ωB97X-D3(BJ) (ωB97X-V for some structures) run on product-complex minimum on the gas-phase potential energy surface for the protolysis Mo(CH3O)2F4 + CH3OH → Mo(CH3O)3F3 + HF, S = 0 finished: S − S(separated reactants) at 298 K and 1 bar = -142.4 J/(mol K)